DFT results

crystal, system, method, remark, initial-state ΔBE(O 1s) vs. the O mean in the defect-free film [eV], initial-state O 1s core-level binding energy shift relative to the same atom in the defect-free structure [eV]
low-density non-crystalline InGaZnO4 (mass density 5.53 g/cm³), "O atom (bonded to 1 In and 2 Ga; 2.63 Å from the defect) at interstitial H (charge -1; as a hydroxyl; nearest metals Ga at 2.4 Å, In at 2.8 Å, In at 2.8 Å, Ga at 2.9 Å and Zn at 2.9 Å)", DFT (r2SCAN), "not checked against measurements; a learned potential made the glass; it may ionize in a larger cell; metals trap two of the electrons, and in HSE06 such forms are almost never as stable as charge +1; includes a lasting rearrangement of the glass; without the cell's charged background, about 0.2 eV higher per unit of positive charge; with the core hole its sign may differ", -0.37, -0.27